DFT results

Task: estimate the TASK result for WAs<sub>2</sub>Te<sub>2</sub> [P3m1, #156].
Answer: calculated excess of the least direct gap over the band gap in TASK 0.19 eV